First-principles data

crystal; symmetry; system; method; remark; result
orthorhombic GeSi₃O₈; Cmmm; nitrogen-for-oxygen substitution (N_O) (site 1 of 3), substitution level 1/16; DFT-PBEsol; -; substitutional energy 4.57 eV
orthorhombic Zr₂NbCN₂; Imm2; -; DFT-r2SCAN; -; "a 3.231 Å; unit-cell edge length b 4.564 Å; unit-cell parameter c 9.691 Å"
SnGeSTe; R3m; (11-20) surface, 6.2 Å film; DFT-PBEsol; -; electron affinity 4.17 eV
full-Heusler TiRu₂Al; -; lithium-for-ruthenium substitution (Li_Ru), substitution level 1/16; DFT-r2SCAN; doubtful; DOS within ~0.4 eV of EF 0.599 states/eV per atom